First-principles data

We ran TM on a sheet of Sc$_3$CF$_3$ (No. 148) (2 layers) and found that its workfunction is 3.36 eV.
When N$_{C}$ (site 4 of 4) in Ta$_7$NbC$_4$ (No. 156) (1 in 16) is calculated with r²SCAN (remark: doubtful), the substitution energy E$_{sub}$ is -0.78 eV.
We ran SevenNet-l3i5 (machine-learned potential) on the (110) pyrite-type ZnO$_2$ surface (8.6 Å film) and found that its surface energy per unit area is 1.04 J m-2.
We ran r2SCAN+SOC on the (100) surface of HfTiSi4 (Pmma) (9.0 Å film) and found that its average DOS within approximately ±0.2 eV of the Fermi level is 0.343 states/eV per atom.